1. Zr2Si (I4/mcm), Zr-Si divacancy: r2SCAN meta-GGA (remark: not checked against measurements; its lowest form is 2 × Si vacancy plus Si on Zr's site; uses lower magnetic states in which it wasn't relaxed) activation volume of migration along the c axis 4.1 Å³, ν* (Vineyard), ∥ c 18 THz